Simulation summary

Within r2SCAN+rVV10//rev-vdW-DF2, the reaction Ru(Me-amd)2* + O* → Ru(CH3NC(CH3)NCH2)(Me-amd)* + OH* on Ru(10-15) (Me-amd: N,N'-dimethylacetamidinate) (remark: the same calculation in rev-vdW-DF2 missed its lab check; the barrier may be far too high, as the path may not begin at the reactant's lowest pose) is found to have an activation barrier from reactants adsorbed at infinite separation of 1.86 eV. Within r2SCAN+rVV10//rev-vdW-DF2, the reaction CH2CH(CH)O* + O* → CHCH(CH)O* + OH* on Rh(100) (remark: the same calculation in rev-vdW-DF2 missed its lab check) is found to have an activation barrier from reactants adsorbed at infinite separation of 1.27 eV. the reaction Ir(C2H4)2(acac)* + O* → Ir(CH3C(O)CHC(CH2)O)(C2H4)2* + OH* on Ir(100) (acac: acetylacetonate) was studied in RPBE//rev-vdW-DF2, where its activation barrier from reactants adsorbed at infinite separation equals 0.79 eV. Within optB88-vdW//rev-vdW-DF2, the reaction Mo((CH3)3CN)2(N(CH3)2)2* + O* → Mo(CH3C(CH2)(CH3)N)((CH3)3CN)(N(CH3)2)2* + OH* on Mo(321) precovered with 7.8 O per nm² (1.67 nm² cell) (remark: the same calculation in rev-vdW-DF2 missed its lab check on clean surfaces' barriers; the layer rearranges into a higher form than its reference, and a lower one may exist; it may split as it lands) is found to have an activation barrier from reactants adsorbed at infinite separation of 1.50 eV.